Simulation summary

1. cubic GaSb, C atom occupying a Sb lattice site, charge state -1: r²SCAN C-Ga bond length (4 nearest Ga atoms) 2.08 angstrom, force constant k of the C–Ga stretch (4 nearest Ga atoms) 5.9 eV/Å²